Computed values

Nb (Im-3m, No. 229), F interstitial at the 1/2⟨111⟩ 71° mixed dislocation, Burgers vector 1/2⟨111⟩, line along ⟨111⟩, glide plane (110), one defect per 8.5 Å of line by DFT-PBEsol → nearest-neighbor distance of F in the bulk 2.08 Å, Löwdin charge of F in the bulk -0.33 e